First-principles data

At the r²SCAN level, the (011̄2) hR24-tungsten triboride surface shows an E_surf of 3.11 J/m². According to r²SCAN, the (023) ordered W₀.₂₅Mo₁.₇₅N₃ surface in C2, monoclinic has an E_surf of 2.38 J/m². At the r²SCAN level, the (10-11) surface of 1H-CaAlSi in P-6m2 shows an E_surf of 0.82 J/m². At the r2SCAN+rVV10 level, the (0001) Ca₂Pd₃Ge surface in R3̄m, rhombohedral shows an E_surf of 1.20 J/m². At the GGA-PBE level, the (0001) NaW₂P₃ surface in P6₃/mmc, hexagonal (differently terminated) shows an E_surf of 1.07 J/m². At the r²SCAN level, the (310) CsCl-type nickel beryllide surface (without spin polarization) shows an E_surf of 2.78 J/m². According to GGA-PBE, the (0001) KW₂P₃ surface in P6₃/mmc, hexagonal has an E_surf of 0.40 J/m². At the r²SCAN level, the (0001) Hf₂CoCuGe₂ surface in P3m1, trigonal (without spin polarization) shows an E_surf of 1.95 J/m². At the r²SCAN level, the (210) IrBe surface in Pm3̄m, cubic shows an E_surf of 2.78 J/m². At the r2SCAN+rVV10 level, the (001) Ba₃PtO surface in Cmcm, orthorhombic shows an E_surf of 0.46 J/m². At the r²SCAN level, the (110) surface of IrPS in P213 shows an E_surf of 2.10 J/m². At the r2SCAN+rVV10 level, the (0001) CsCaP surface in P6₃/mmc, hexagonal shows an E_surf of 0.27 J/m². At the r2SCAN+rVV10 level, the (0001) CsIr₃Ge₅ surface in P6/mmm, hexagonal shows an E_surf of 0.24 J/m². According to r2SCAN+rVV10, the (112) Ba₅Si₃ surface in I4/mcm, tetragonal has an E_surf of 0.55 J/m². According to r²SCAN, the (111) surface of Na3ScF6 in Fm-3m (another cut) (remark: perhaps lowered by a distortion) has an E_surf of 0.76 J/m². At the r²SCAN level, the (101̄7) NaLuO₂ surface in R3̄m, rhombohedral shows an E_surf of 0.98 J/m². At the r²SCAN level, the (111) cubic rhenium trioxide surface (differently terminated) shows an E_surf of 2.47 J/m². At the r²SCAN level, the (101) CsNiGe surface in Pnma, orthorhombic (without spin polarization) shows an E_surf of 0.26 J/m². At the r²SCAN level, the (010) HfZrGa₃Bi surface in Cmcm, orthorhombic shows an E_surf of 0.58 J/m². At the r2SCAN+rVV10 level, the (105) ThGa₂ surface in I4₁/amd, tetragonal shows an E_surf of 1.58 J/m². At the r²SCAN level, the (0001) Ti₂HgN surface in P6₃/mmc, hexagonal shows an E_surf of 1.82 J/m². At the GGA-PBE level, the (110) BaPtGe surface in P2₁3, cubic shows an E_surf of 0.73 J/m². At the r²SCAN level, the (0001) CuZnS₂ surface in P3m1, trigonal (differently terminated) shows an E_surf of 0.23 J/m². At the r²SCAN level, the (211) B2 lanthanum monosulfide surface shows an E_surf of 0.85 J/m². At the r2SCAN+rVV10 level, the (112̄0) ε-tantalum nitride surface in P6̄2m, hexagonal shows an E_surf of 3.25 J/m². At the r²SCAN level, the (211) B2 sodium fluoride surface shows an E_surf of 0.45 J/m². According to GGA-PBE, the (010) surface of marcasite-type RuSb2 in Pnnm has an E_surf of 1.08 J/m². According to r2SCAN+rVV10, the (001) RbPtGe₂Sb surface in I4mm, tetragonal (differently terminated) has an E_surf of 0.66 J/m². According to r²SCAN, the (010) Ti₃Rh₉Pt₆H₂ surface in C2, monoclinic (differently terminated) has an E_surf of 1.34 J/m². At the r²SCAN level, the (100) Sr₃Pd₂As₂ surface in C2/m, monoclinic shows an E_surf of 0.61 J/m². At the r2SCAN+rVV10 level, the (101̄4) ordered LaSb₀.₅P₀.₅ surface in R3̄m, rhombohedral shows an E_surf of 0.72 J/m². According to r²SCAN, the (011̄5) face of yttrium orthoaluminate (YAlO₃) in R3̄c, rhombohedral has an E_surf of 1.75 J/m².